Computed values

Compound	Space group	Case	Method	Remark	Result
MgAu3Cu	C2/c	neutral Au-on-Mg antisite, 30-atom cell	r²SCAN	-	density of states within about 0.4 eV of the Fermi level 0.278 states/eV per atom
B₅P₂As₂Sb	R3m	neutral As monovacancy (site 2 of 2), supercell size: 30 atoms	r²SCAN	-	net spin moment of the cell 1 μB; largest spin moment on one atom 0.131 μB
SnHfS₄	Imma	-	WC	-	energy of mixing from SnS2 and HfS2 in the Fd-3m structure 60.55 meV/atom
La2InGe2	P4/mbm	Zr substituting for La, 12.5% Zr	HSE	-	density of states within about 0.4 eV of the Fermi level 0.369 states/eV per atom
ZnNiLa₂O₆	C2/m	-	vdW-DF-C09	-	theoretical widest gap near the Fermi level 0.825 eV; theoretical gap between filled and empty levels 0.825 eV
MoP₂ (molybdenum diphosphide)	Cmc2₁	-	WC	-	density of states within about 0.2 eV of the Fermi level 0.171 states/eV per atom
RbMnCl2Br	I4/mcm	neutral Rb vacancy, 40-atom cell	r²SCAN+rVV10	doubtful: the moment doesn't fit the electron count, so bands are partly filled on this k-mesh	net spin moment of the cell 0.821 μB; largest spin moment on one atom 4.480 μB
AuLuSi	P-6m2	(11-20) surface plane, 8.5-Å-thick slab	GGA-PBEsol	-	density of states within about 0.2 eV of the Fermi level 0.565 states/eV per atom
Nb5Rh	P2/m	-	HISS+SOC	-	theoretical band gap 0.00 eV
ordered Ba₁.₅Ca₀.₅Mg	P4/mmm	(110) surface plane, 9.0-Å-thick slab	r²SCAN	-	surface energy 0.42 J/m²
Al₃Cu	R-3m	(11-20) surface plane, 7.0-Å-thick slab	optB86b-vdW	-	work function 4.32 eV
Pt₃Ir₃V₂	P-6m2	neutral antisite Ir on the Pt sublattice, supercell size: 24 atoms	r²SCAN	-	density of states within about 0.4 eV of the Fermi level 0.786 states/eV per atom